Calculated properties

Compound & Symmetry & Case & Method & Remark & Result & experiment \\
\hline
Br2 Cl4 Fr2 Na1 Sc1 & I4/mmm, no. 139 & - & PBEsol & - & E$_{form}$ -2.04 eV/atom & - \\
Cr1 Hf2 N3 & Immm, no. 71 & biaxially strained by +1.5% in the (001) plane, cell otherwise fixed & r²SCAN & - & DOS within ~0.2 eV of E$_F$ 0.253 states/eV per atom; electron spin polarization in an energy window around E$_F$ -5.17 %; largest local magnetic moment (spin contribution) 2.780 μB; average in-plane stress (tensile positive) 8.295 GPa & - \\
1T-hafnium ditelluride & - & - & r2SCAN+D3(BJ) & - & DOS within ~0.4 eV of E$_F$ 0.206 states/eV per atom & - \\
RbAuF4 & Immm & - & WC & - & E$_{form}$ -1.79 eV/atom & - \\
Cu2 Mg1 Sr1 Zn2 & P$\bar{3}$m1, no. 164 & - & HSE06 & without LO-TO splitting & highest Γ-point phonon frequency 238 cm-1 & - \\
Al2 Ga1 N1 P2 & Imm2, no. 44 & - & r²SCAN & - & frequency of the lowest Γ-point optical mode (negative values denote imaginary frequencies) 137.9 cm-1; mean κ$_{lat}$ (T = 300 K) 25.70 W/mK; average lattice thermal conductivity of the isotopically pure crystal at 300 K 26.16 W/mK & - \\
Al1 S1 Si1 & R$\bar{3}$m, no. 166 & - & DD-PBE0 & - & calculated lowest direct band-gap energy E$_{dir}$ 2.251 eV & - \\
CuGe4S2Se3 & R3m & - & PBEsol & without LO-TO splitting & highest Γ-point phonon frequency 319 cm-1 & - \\
Cd3 Mg2 S3 Se2 & R3m, no. 160 & - & optB88-vdW & - & volume 26.0 Å³ per atom & - \\
Li2 Na1 P1 & R3m, no. 160 & - & LDA & doubtful & m$_h$* (harmonic average over directions) 0.367 m_0 & - \\
Mg3CuO4 & Pm-3m & - & HSE06 & - & volume 9.2 Å³ per atom & - \\
Al4As3Sb & R3m & - & PBEsol & doubtful & total (electronic + ionic) dielectric constant 12.2 & - \\
In6 N3 O1 S2 & C2/m, no. 12 & - & SevenNet-l3i5 (machine-learned potential) & - & volume 16.6 Å³ per atom & - \\
Al2 As4 Ba2 Mg1 & C2/m, no. 12 & - & HLE17 & - & calculated lowest direct band-gap energy E$_{dir}$ 1.113 eV & - \\
Al1 In1 Sb2 & P3m1, no. 156 & -2.25% (0001) biaxial strain & PBEsol+D3(BJ) & - & calculated lowest direct band-gap energy E$_{dir}$ 0.307 eV & - \\
Ge1 Hf1 N4 Sn2 & Cm, no. 8 & +3% uniaxial strain parallel to [010] & r2SCAN+D3(BJ)-ATM & - & frequency of the lowest Γ-point optical mode (negative values denote imaginary frequencies) 82.13 cm-1; average high-frequency dielectric constant 8.625; isotropically averaged refractive index n(λ → ∞) 2.937 & - \\
C4 Nb1 Ta2 Ti1 & P4/mmm, no. 123 & - & PBEsol & - & volume 10.7 Å³ per atom & - \\
Hg2Mg2Se3Te & P-4m2 & - & PBEsol & - & volume 28.8 Å³ per atom & - \\
Nb1 Pt1 & P4/mmm, no. 123 & - & HSE06 & - & calculated band gap E$_g$ 0.00 eV & Nb1 Pt1 (phase not stated): band gap 0 eV (a metal, no gap) \\
Mo6 Ta4 Ti1 Zr1 & C2/m, no. 12 & - & r2SCAN+SOC & - & calculated band gap E$_g$ 0.00 eV & - \\
In1 Pt2 Zr1 & Fm$\bar{3}$m, no. 225 & - & PBEsol & - & volume 17.8 Å³ per atom & - \\
Al3 Cu4 Ga1 & P4/mmm, no. 123 & - & HSE06 & doubtful: it includes the strain energy of another functional's geometry & E$_{form}$ -0.11 eV/atom & - \\
Z-phase TaCrN & P4/nmm, no. 129 & - & LDA & - & E$_{form}$ -1.04 eV/atom & - \\
As2 Cu2 Ga4 S1 Se3 & C2, no. 5 & - & r²SCAN & doubtful: the gap is so narrow that the bands may be inverted & m$_h$* (harmonic average over directions) 0.151 m_0 & - \\
Cr1 Mo3 W2 & Amm2, no. 38 & - & HSE06 & - & DOS within ~0.4 eV of E$_F$ 0.442 states/eV per atom; largest normal-mode wavenumber at the simulation cell's Brillouin-zone center 319.0 cm-1; enthalpy of mixing ΔH$_{mix}$ from the I4/mmm end members WCr$_2$ and WMo$_2$ 42.26 meV atom⁻¹ & - \\
Al1 As4 B2 Ga1 & Amm2, no. 38 & - & PBEsol & - & frequency of the lowest Γ-point optical mode (negative values denote imaginary frequencies) 73.56 cm-1 & - \\
Ce2 N2 Se1 & P$\bar{3}$m1, no. 164 & biaxially strained by -3% in the (0001) plane, cell otherwise fixed & PBEsol & - & frequency of the lowest Γ-point optical mode (negative values denote imaginary frequencies) 127.5 cm-1 & - \\
Br1 Hf2 I3 Se4 & P1, no. 1 & - & r2SCAN+D3(BJ) & - & m$_h$* (harmonic average over directions) 1.942 m_0; largest normal-mode wavenumber at the simulation cell's Brillouin-zone center 317.6 cm-1; enthalpy of mixing ΔH$_{mix}$ from the C2/m end members HfSe$_2$I$_2$ and HfSe$_2$Br$_2$ 6.052 meV atom⁻¹ & - \\
Al1 C1 Zr6 & R$\bar{3}$, no. 148 & - & mBEEF & - & E$_{form}$ -0.32 eV/atom & - \\
Ba1 Ir1 Rh1 & Imma, no. 74 & - & HSE06 & - & frequency of the lowest Γ-point optical mode (negative values denote imaginary frequencies) 23.19 cm-1 & - \\
CsBeAs & P-6m2 & - & r2SCAN+rVV10 & - & E$_{form}$ -0.49 eV/atom & - \\
Ca1 F6 Mn1 & R$\bar{3}$, no. 148 & +0.5% (0001) biaxial strain & HISS & - & net magnetization 0.38 μ_B/atom & - \\